[r²SCAN] hexagonal Hg3 Sr1 (P63/mmc): atomic volume = 27 Å³ per atom
[r²SCAN] trigonal Hf2 N2 S1 (P-3m1): atomic volume = 14 Å³ per atom
[r²SCAN+rVV10] rhombohedral ordered Sr0.5Ca0.5Se (R-3m): atomic volume = 28 Å³ per atom
[optB86b-vdW] rhombohedral Al1 Pa2 (R-3m): atomic volume = 23 Å³ per atom
[r²SCAN] orthorhombic Ca1 Co1 Si1 Zr1 (Pmc21): atomic volume = 22 Å³ per atom
[r²SCAN] orthorhombic Mg1 Ni1 Sc1 (Cmcm): atomic volume = 19 Å³ per atom
[r²SCAN+U] BaMnIrO6 (P-31c): atomic volume = 14 Å³ per atom
[r²SCAN+rVV10] CuTa2NbSe6 (P6322), no spin: atomic volume = 20 Å³ per atom